{"compound": "scandium sesquitelluride", "space_group": "P2_1/m, no. 11", "method": "HSE06 with spin–orbit coupling", "undoped thermopower S at 300 K with relaxation time inversely proportional to the DOS [uV/K]": 832, "undoped thermopower S at 600 K with relaxation time inversely proportional to the DOS [uV/K]": 447, "undoped thermopower S at 900 K with relaxation time inversely proportional to the DOS [uV/K]": 315}
{"compound": "Ca2N3Nb", "space_group": "Cmc2_1, no. 36", "system": "evaluated at temperature T = 300 K", "method": "r2SCAN meta-GGA", "50% quantile of the κ_L-weighted phonon frequency distribution [cm^-1]": 77, "90% quantile of the κ_L-weighted phonon frequency distribution [cm^-1]": 196}
{"compound": "shandite-type In2Ni3Se2", "method": "r2SCAN meta-GGA", "a-axis resistivity at 300 K [μΩ-cm]": 31, "ρ_c(300 K) [μΩ-cm]": 58}
{"compound": "ordered Ba0.2Ca0.8Te", "space_group": "C2/m, no. 12", "system": "evaluated at temperature T = 300 K", "method": "r²SCAN+rVV10", "50% quantile of the κ_L-weighted phonon frequency distribution [cm^-1]": 41, "90% quantile of the κ_L-weighted phonon frequency distribution [cm^-1]": 84}
{"compound": "ordered In0.5Ga0.5O", "space_group": "R-3m, no. 166", "system": "evaluated at temperature T = 300 K", "method": "r2SCAN meta-GGA", "median mean free path of heat-carrying phonons [nm]": 40, "v_median of heat-carrying phonons [km s⁻¹]": 3.2, "κ-weighted median phonon relaxation time [ps]": 11}
{"compound": "BaAl2SiS6", "space_group": "P1", "method": "r2SCAN meta-GGA", "static relative permittivity": 11.6}
{"compound": "Ag2AsNa4P", "space_group": "Amm2, no. 38", "method": "r2SCAN meta-GGA", "mean phonon frequency ⟨ω⟩ for Na atoms [cm^-1]": 139, "mean phonon frequency ⟨ω⟩ for Ag atoms [cm^-1]": 103, "mean phonon frequency ⟨ω⟩ for As atoms [cm^-1]": 135, "mean phonon frequency ⟨ω⟩ for P atoms [cm^-1]": 215}
{"compound": "CdCu2GeS2Te2", "space_group": "Fmm2, no. 42", "method": "HSE06 with spin–orbit coupling", "Seebeck coefficient S of the undoped material at 600 K [uV/K]": -267, "Seebeck coefficient S of the undoped material at 900 K [uV/K]": -183}
{"compound": "Se6SnSr5", "space_group": "C2/m, no. 12", "method": "HSE06 hybrid DFT", "high-frequency dielectric constant ε_∞": 5.63, "refractive index (RI)": 2.37, "optical anisotropy Δn": 0.004, "electronic zero-frequency reflectivity R(0)": 0.166, "electronic polarizability α_e [Å³ per formula unit]": 52.1}
{"compound": "Ni3(PO4)2·8H2O", "space_group": "C2/m", "experiment": "density 2.85 g/cm³", "method": "r²SCAN+U+rVV10", "energy above the convex hull [meV atom⁻¹]": 0.0, "ρ [g/cm^3]": 2.99}
{"compound": "AsBeGeP", "space_group": "Cc, no. 9", "method": "r2SCAN meta-GGA", "elastic stiffness C44 [GPa]": 77.8, "elastic stiffness C55 [GPa]": 77.8, "elastic stiffness C66 [GPa]": 47.8, "elastic stiffness C15 [GPa]": 0.4, "elastic stiffness C25 [GPa]": -0.3, "elastic stiffness C35 [GPa]": -0.6}
{"compound": "AlGaMnSe4", "space_group": "I-4, no. 82", "method": "r²SCAN+rVV10 and HSE06", "largest longitudinal piezoelectric stress constant [C/m²]": 0.12, "maximum d_33 over all directions [pC/N]": 2.1, "largest piezoelectric shear constant d [pC/N]": 6.1, "magnitude of the hydrostatic piezoelectric coefficient d_h [pC/N]": 0.0, "largest longitudinal open-circuit electric field per unit uniaxial stress [mV m/N]": 27.9, "largest squared thickness coupling factor [%]": 0.2}
{"compound": "AlCa2S5Sc", "space_group": "Cmc2_1, no. 36", "system": "evaluated at temperature T = 600 K", "method": "r2SCAN meta-GGA", "100 × F_cubic/F_harmonic at classical thermal displacements": 26, "percent of heat-carrying phonon scattering due to four-phonon processes": 22, "coherences' conductivity κ_C as a percentage of total lattice thermal conductivity": 33}
{"compound": "C2K2Pt", "space_group": "P-3m1, no. 164", "method": "r2SCAN meta-GGA", "mean phonon frequency ⟨ω⟩ for K atoms [cm^-1]": 110, "mean phonon frequency ⟨ω⟩ for Pt atoms [cm^-1]": 100, "mean phonon frequency ⟨ω⟩ for C atoms [cm^-1]": 646}
{"compound": "beta-gallia", "space_group": "C2/m, no. 12", "method": "r2SCAN meta-GGA", "ν of the strongest IR band [cm^-1]": 567, "IR intensity of the most intense mode [km/mol]": 665, "sum of infrared (IR) band intensities [km/mol]": 3209, "highest infrared-active longitudinal optical mode frequency [cm^-1]": 791}
{"compound": "PdRb2Se2", "space_group": "Immm, no. 71", "method": "r²SCAN+rVV10", "root mean square displacement (RMSD) of Se along the crystallographic a axis at 298 K [Å]": 0.099, "Se rms displacement from equilibrium along b, ⟨u_b²⟩^(1/2), at 298 K [Å]": 0.094, "square root of the c-axis mean-square displacement (MSD) of Se at 298 K [Å]": 0.144}